Calculated properties

| Compound | Symmetry | System | Functional | Formation energy [eV atom⁻¹] |
|---|---|---|---|---|
| ordered SnSSe$_{0.5}$Te$_{0.5}$ | Pm, monoclinic | isolated sheet, thickness 1 layer | r²SCAN+D3(BJ) | -0.3 |